Computed values

formula  space group  case  functional  remark  result
Si<sub>2</sub>CGe  Pmn2<sub>1</sub>  (100) surface plane, 8.6 Å slab  PBE  -  electron affinity χ 4.35 eV
Sb2SeTe2  R3m  -  LDA  doubtful: it includes the strain energy of another functional's geometry  formation energy per atom -0.15 eV/atom
ordered MoS<sub>1.5</sub>Se<sub>0.5</sub>  Pm  freestanding sheet, 1-layer slab  LDA  doubtful  hole effective mass (harmonic mean over directions) 0.589 m0
ordered GeSb<sub>2</sub>Se<sub>1.5</sub>Te<sub>2.5</sub>  Cm  -  rev-vdW-DF2  -  V/N 29.1 A^3/atom